First-principles data

formula	method	remark	reaction energy with each species adsorbed separately [eV]
the reaction Mo(C6H6)* → Mo* + C6H6* on Mo(321)	RPBE//rev-vdW-DF2	this method puts whole depositions too far uphill	0.03